Simulation summary

Formula	Symmetry	System	Functional	Result
PtW	P4/nmm, #129	-	HSE06	elastic constant C13 209.9 GPa; elastic constant C33 470.1 GPa; elastic constant C44 76.16 GPa; Poisson's ratio (Hill average) 0.349; longitudinal speed of sound in a polycrystal 4.595 km/s; transverse speed of sound in a polycrystal 2.211 km/s
TlCs$_2$Cl$_3$	Immm, #71	-1.5% isotropic strain within the (001) plane	HSE06	lowest optical phonon at the zone centre (negative if imaginary) -40.57 cm⁻¹